Computed values

*C2H5 → *CH3 + *CH2 on the Si-terminated (112) facet of tetragonal-phase MoSi2 by RPBE//rev-vdW-DF2 → activation energy from the adsorbed reactant 2.71 eV
scission of surface-bound CH2CCHCH into surface-bound C2H2 and CH2C on Ir(111) by rev-vdW-DF2 (remark: this method missed its lab check) → activation energy from the adsorbed reactant 1.03 eV
elementary step CHCHCHCHCH* → CHCHCH* + C2H2* on NiSi(111) with mixed Ni/Si termination by rev-vdW-DF2 (remark: this method missed its lab check) → activation energy from the adsorbed reactant 0.89 eV
reaction BC* → B* + C* on Si-terminated C54-TiSi2(111) by optB88-vdW//rev-vdW-DF2 (remark: the same calculation in rev-vdW-DF2 missed its lab check; the saddle has no imaginary mode on a rigid slab; the surface itself rearranges) → activation energy from the adsorbed reactant 1.65 eV
the reaction Ni(iPr-dad)2* → Ni(iPr-dad)* + iPr-dad* on Si-terminated NiSi2(111), iPr-dad: 1,4-diisopropyl-1,4-diazabutadiene by rev-vdW-DF2 (remark: this method missed its lab check; the path may rise further; only an estimate, as no saddle converged) → activation energy from the adsorbed reactant 0.69 eV, ETS − E(gas-phase reactant) -0.59 eV
CH3CH2CH2* → CH3CHCH2* + H* on Co(0001) by r²SCAN+rVV10//rev-vdW-DF2 (remark: the same calculation in rev-vdW-DF2 missed its lab check) → activation energy from the adsorbed reactant 0.14 eV
scission of surface-bound Rh(CH2CHCH2)(CH2CHCH) into surface-bound Rh(CH2CHCH2) and CH2CHCH on Rh(111) by r²SCAN+rVV10//rev-vdW-DF2 (remark: the same calculation in rev-vdW-DF2 missed its lab check; the saddle has no imaginary mode on a rigid slab; the slab's lower magnetic state isn't used) → activation energy from the adsorbed reactant 0.46 eV
reaction Mo(Cp)* → Mo* + (Cp)* on Mo(110) by r²SCAN+rVV10//rev-vdW-DF2 (remark: the same calculation in rev-vdW-DF2 missed its lab check) → activation energy from the adsorbed reactant 0.18 eV
reaction Pt(CH3)2(Cp)* → Pt(CH3)2* + (Cp)* on Si-terminated PtSi(011) (axes b < a < c) by r²SCAN+rVV10//rev-vdW-DF2 (remark: the same calculation in rev-vdW-DF2 missed its lab check; the barrier may be far too high, as the path may not begin at the reactant's lowest pose) → activation energy from the adsorbed reactant 0.35 eV
CH3CH(CH3)OH* → CH3C(CH3)OH* + H* on Cu(111) by RPBE//rev-vdW-DF2 (remark: the saddle is mainly another motion than the bond's breaking; the reactant is unbound in this method, so this means little) → activation energy from the adsorbed reactant 1.42 eV
loss of one H atom from adsorbed C2H2 to the Al/Ni-terminated NiAl(110) surface, leaving CHC* and H* by optB88-vdW//rev-vdW-DF2 (remark: the same calculation in rev-vdW-DF2 missed its lab check) → activation energy from the adsorbed reactant 1.46 eV, ETS − E(gas-phase reactant) -0.60 eV
the reaction CH3CH2CHC* → CH3CHCHC* + H* on Si-terminated NbSi2(10-12) by rev-vdW-DF2 (remark: this method missed its lab check) → activation energy from the adsorbed reactant 1.02 eV